Q: What does HSE06 give for the Ge3 Te4 (110) surface in #12 (slab thickness = 11.4 Å)?
A: The average DOS within approximately ±0.2 eV of the Fermi level is 0.305 states/eV per atom.

Q: What does HSE06 give for Ga1 Zn4 Zr5 in #123?
A: The average DOS within approximately ±0.2 eV of the Fermi level is 0.471 states/eV per atom.

Task: estimate the r2SCAN+rVV10 result for Al1 As3 In4 N2 in #160.
Answer: average DOS within approximately ±0.2 eV of the Fermi level 0.115 states/eV per atom

Task: estimate the HSE06 result for Fe3GaAl2 in P4/mmm.
Answer: average DOS within approximately ±0.2 eV of the Fermi level 0.312 states/eV per atom, spin polarisation near the Fermi level -35.57 % and highest spin moment of any atom 2.502 μB

Q: What does PBEsol give for the Al3 Co1 Pd2 (110) surface in #123 (slab thickness = 4.1 Å)?
A: The average DOS within approximately ±0.2 eV of the Fermi level is 0.642 states/eV per atom, the spin polarisation near the Fermi level is -24.84 % and the highest spin moment of any atom is 0.924 μB.

Q: What does HSE06 give for the Mo3 Ti4 (001) surface in #12 (slab thickness = 10.4 Å)?
A: The average DOS within approximately ±0.2 eV of the Fermi level is 0.776 states/eV per atom.

Q: What does PBEsol give for the Ga1 Mg1 (010) surface in #63 (slab thickness = 9.8 Å) (remark: doubtful)?
A: The average DOS within approximately ±0.2 eV of the Fermi level is 0.403 states/eV per atom.

Task: estimate the PBEsol result for Rh2Au3Zn4 in P-3m1.
Answer: average DOS within approximately ±0.2 eV of the Fermi level 0.251 states/eV per atom